DFT results

[PBEsol] Zr3NbN4 in Pm-3m: N(E) within ~0.2 eV of EF = 0.388 states/eV per atom